Calculated properties

Task: estimate the SevenNet-l3i5 (machine-learned potential) result for 6H-silicon carbide.
Answer: energy relative to the R3m structure -0.75 meV/atom